- Cu self-adatom on Cu(111) with 25 at.% Ru in the outermost layer: RPBE (remark: not checked against measurements; the slab's magnetism may be an artefact; the added element's arrangement is assumed) adatom migration barrier for hopping in the most favourable direction 0.165 eV
- a single Ru adatom on Co(0001) with Zr in a quarter of its top layer: r²SCAN+rVV10 (remark: not checked against measurements; the added element's arrangement is assumed) adatom migration barrier for hopping in the most favourable direction 0.795 eV